First-principles data

Formula & Space group & System & Theory & Remark & Surface energy σ [J m-2] & experiment \\
\hline
Li2AuGa & F-43m & (110) slab, 4.4 Å slab & r2SCAN & - & 0.75 & - \\
CuAl2-type Ta2Ni & I4/mcm & (101) surface, 3.8 Å film & PBE & - & 2.62 & - \\
N-melilite (Y2Si3N4O3) & - & (100) slab, 11.4 Å slab & MACE-MPA-0 (machine-learned potential) & - & 2.23 & - \\
CdHg2Te3 & Imm2 & (010) surface, 20.7 Å film & AM05 & doubtful: it includes the strain energy of another functional's geometry & 0.21 & - \\
MnCu2 & P-3m1 & (0001) slab, 18.7 Å slab & MACE-MPA-0 (machine-learned potential) & - & 1.35 & - \\
Pb2SnSeTe2 & Imm2 & (100) surface, 6.7 Å film & PET-OMat-S (machine-learned potential) & - & 0.42 & - \\
bcc Fe & Im-3m & (001) surface, 14.2 Å film & PBEsol & doubtful: it includes the strain energy of another functional's geometry & 3.07 & Fe (Im-3m): mean surface energy = 1.95 J/m² (in ultra high vacuum or helium) \\
Nb2W2Mo & C2/m & (100) surface, 19.7 Å film & PET-MAD-S 1.6 (machine-learned potential) & - & 3.41 & - \\